* bixbyite yttrium(III) oxide, (N_{O} + Hf_{Y}) complex, charge -1, spin 1/2, on the Y site with 6 O at a mean 2.28 Å, about C1 symmetry, nucleus: Y with 6 O at 2.24 to 2.36 Å, 3.8 Å from the atom with the most spin: r2SCAN on HSE06 geometries (remark: hardly checked against measurements for such a metal; the orbital term is left out, and may be large; the isotropic part lacks core polarization) isotropic hyperfine constant a of yttrium-89 -25.4 MHz, axial component b of the ⁸⁹Y hyperfine tensor (where A∥ = a + 2b) -3.35 MHz